First-principles data

Task: estimate the HISS result for La$_{2}$Co$_{2}$O$_{5}$ in C2/c, monoclinic.
Answer: magnetic moment per atom 0.44 μB/atom

Q: What does HSE06 give for Mn$_{3}$FeSn$_{2}$F$_{12}$ in C2, monoclinic?
A: The magnetic moment per atom is 1.06 μB/atom.